Simulation summary

[DFT-r2SCAN] BaTiN2 (P4/nmm): shear modulus = 49 GPa, Young's modulus = 129 GPa
[r2SCAN+rVV10] CdZn4Te4Se (Imm2) (remark: no self-trapped carrier was found): hole self-trapping energy = 0.00 eV
[r2SCAN0] Sr4Ca11CuO16 (I4/mmm) (remark: the magnetic order is undecided): net magnetic moment = 0.03 μB per atom
[r2SCAN+rVV10] Cs3(SH)S (P21/c), (011) face: surface energy = 0.20 J/m²
[DFT-r2SCAN] Ta4GaB (P4/mcc), (210) face: surface energy = 3.08 J/m²
[DFT-r2SCAN] LaIr2B2 (Fddd): density = 11.81 g/cm³, energy above competing phases = -63 meV/atom, cohesive energy = 6.96 eV/atom, states at Fermi level = 0.40 per eV per atom
[DFT-HSE06] AgHgBr3 (C2/m): theoretical band gap = 2.68 eV
[r2SCAN+rVV10] Ca4NCl5 (C2/m): formation energy = -2.40 eV per atom
[r2SCAN+rVV10] melilite-type Ba2CdGe2O7: formation energy = -2.33 eV per atom
[DFT-r2SCAN] Zr5Al (Cmmm), (010) face: adsorption energy of whole H2 in r2SCAN = -0.54 eV
[DFT-r2SCAN] Rh7Sn (Fm-3m): energy of the cheapest swap of two unlike atoms = 0.39 eV
[DFT-r2SCAN] Cu3Sn (P63/mmc): net magnetic moment = 0.00 μB per atom
[r2SCAN+rVV10] Rb8Na (I4/mmm): formation energy = 0.01 eV per atom
[DFT-r2SCAN] Sn6SiO8 (P63mc), (10-10) surface (remark: the crystal distorts in a learned potential): semilocal electron affinity = 3.36 eV, semilocal ionisation energy = 5.45 eV
[DFT-r2SCAN] C16 copper dialuminide, (110) face: surface energy = 1.17 J/m²
[DFT-r2SCAN] La9Ni5O19 (P4/mmm): volume = 13.0 Å³ per atom